DFT results

TiB (space group Pnma) by RPBE (remark: not checked against measurements) => ħ²ω_p² (Drude, E ∥ a) 10.3 eV², b-axis Drude plasma energy squared 31.5 eV², squared Drude plasma frequency (ħω_p)² along c 12.2 eV²
CaCu4In (space group F-43m) by r²SCAN + SOC (remark: not checked against measurements) => (ħω_p)² 26.2 eV²
AuAl (space group P21/m) by r²SCAN (remark: not checked against measurements) => xx component of the squared Drude plasma energy, along a 26.5 eV², squared Drude plasma energy, yy, along b 37.6 eV², square of the intraband plasma energy, zz component 64.1 eV²
anti-post-perovskite V3PN by GGA-PBEsol (remark: not checked against measurements) => ħ²ω_p² (Drude, E ∥ a) 14.9 eV², b-axis Drude plasma energy squared 8.58 eV², squared Drude plasma frequency (ħω_p)² along c 17.5 eV²
C15 ZrMo2 (space group Fd-3m) by GGA-PBEsol (remark: not checked against measurements) => (ħω_p)² 26.3 eV²
WC-type TaN by GGA-PBEsol (remark: not checked against measurements) => ħ²ω_p² (Drude, E ∥ a) 1.28 eV², squared Drude plasma frequency (ħω_p)² along c 0.859 eV²
Li2PtIn (space group F-43m, #216) by r²SCAN + SOC (remark: not checked against measurements) => (ħω_p)² 48.6 eV²
Heusler MgNi2In by r²SCAN (remark: not checked against measurements) => (ħω_p)² 43.8 eV²
A15 Mo3Sn by RPBE (remark: not checked against measurements) => (ħω_p)² 25.7 eV²
YPd2Si2 (space group I4/mmm, #139) by GGA-PBEsol (remark: not checked against measurements) => ħ²ω_p² (Drude, E ∥ a) 21.3 eV², squared Drude plasma frequency (ħω_p)² along c 45.9 eV²
Pd5ZnP (space group P4/mmm) by r²SCAN (remark: not checked against measurements) => ħ²ω_p² (Drude, E ∥ a) 19.8 eV², squared Drude plasma frequency (ħω_p)² along c 25.7 eV²
L10 PtZn by GGA-PBEsol (remark: not checked against measurements) => ħ²ω_p² (Drude, E ∥ a) 45.4 eV², squared Drude plasma frequency (ħω_p)² along c 77.8 eV²